* (100)-oriented titanium orthosilicate surface (space group Cmmm, #65), 6.2 Å thin film: PBEsol E_surf 0.6 J/m2
* HfZrCN (space group R3m), (11-20) surface, 9.7 Å film: PBEsol E_surf 3.4 J/m2